{"formula": "As3 Ga3 In1 P1", "sg": "Pm, No. 6", "case": "sulfur-for-arsenic substitution (next to 2 Ga and 2 In), 1 of 12 replaced", "xc": "DFT-r2SCAN", "theoretical largest eigenvalue gap in the neighborhood of the Fermi level [eV]": 0.811, "theoretical energy gap between occupied and unoccupied states [eV]": 0.000}
{"formula": "potassium phosphide (K3P)", "sg": "P6_3/mmc, No. 194", "case": "(0001) face, film 5.1 angstroms in thickness", "xc": "DFT-PBEsol", "electron affinity [eV]": 1.82}